Computed values

With PBE, we obtain for monoclinic In₂GeSiO₇ (space group Cm, no. 8) (+2.4% biaxial strain in (010), no Poisson relaxation) a mean distance to the nearest neighbour of 1.793 Å, a shortest distance from O to its first shell of neighbours of 1.636 Å and a longest distance from O to its first shell of neighbours of 1.787 Å. Calculations on Ca4IBr7 (space group Cm) with AM05 yield a hole mass (harmonic mean over directions) of 1.601 m_e. Calculations on hexagonal Zn₂In₂O₅ (space group P6₃/mmc, no. 194) (+3% biaxial strain in (0001), no Poisson relaxation) with PBE0@PBE yield a calculated smallest direct gap of 3.034 eV. Calculations on MoSSe (space group P-6m2) (+3.6% biaxial strain in the (0001) plane) with PBE+D3(BJ) yield a volume of 19.5 Å³/atom. Calculations on hcp La (space group P6₃/mmc, no. 194) with PBEsol yield a density of 6.672 g/cm³, a mean distance to the nearest neighbour of 3.654 Å, a lattice constant a of 3.659 Å, a lattice constant c of 5.963 Å and a mean distance from the La site to its 12 nearest neighbours of 3.657 Å. In experiments on La (hexagonal, P63/mmc), the density is 6.15 g/cm³. With PBEsol, we obtain for orthorhombic La₂Pt₂GaAs (space group Imm2, no. 44) an energy of formation of -1.14 eV/atom. Calculations on hexagonal WNbS₂Te₂ (space group P6̄m2, no. 187) with LDA (remark: doubtful: it includes the strain energy of another functional's geometry) yield an energy of formation of -0.64 eV/atom. With r²SCAN, we obtain for orthorhombic TiSn₂GeO₈ (space group Cmm2, no. 35) (using the HfSn₂GeO₈ cell parameters) a hole mass (harmonic mean over directions) of 1.609 m_e.